rev-vdW-DF2 predicts that SnReS4 (P2/m) has a density of states within about 0.2 eV of the Fermi energy of 0.626 states/eV per atom.
r2SCAN gives Ba$_2$PdNiSb$_2$ (P$\bar{6}$m2) (+2.4% biaxial strain in (0001), no Poisson relaxation) a density of states within about 0.2 eV of the Fermi energy of 0.704 states/eV per atom, a spin polarisation near the Fermi level of -41.66 %, a maximum atom-resolved spin moment of 0.448 Bohr magnetons, a strain-induced change in total energy of 15.06 meV per atom and an average in-plane stress (tensile positive) of 3.278 GPa.
v2-sregTM predicts that dinickel germanide (Ni$_2$Ge) (P6$_3$/mmc) (-1.6% [11$\bar{2}$0] uniaxial strain) has a density of states within about 0.2 eV of the Fermi energy of 0.604 states/eV per atom.
r2SCAN gives ordered Ta$_{0.2}$Nb$_{0.8}$N (R$\bar{3}$m) a density of states within about 0.2 eV of the Fermi energy of 0.456 states/eV per atom.